compound; space group; system; functional; strain along the (0001) plane normal [%]
La2ZnTiO6; R-3; -1% equibiaxial strain in (0001); PBEsol; 0.848